{"compound": "LiNbTcN3", "space_group": "P63mc, No. 186", "method": "DFT-r2SCAN", "net magnetic moment [μB per atom]": 0.00}
{"compound": "La2HPO2", "space_group": "Cmcm, No. 63", "method": "r2SCAN+D4", "net magnetic moment [μB per atom]": 0.00}
{"compound": "TaOCl3", "space_group": "P63/m", "method": "r2SCAN+rVV10", "net magnetic moment [μB per atom]": 0.00}
{"compound": "SnV2O7", "space_group": "Pa-3", "method": "DFT-r2SCAN", "net magnetic moment [μB per atom]": 0.00}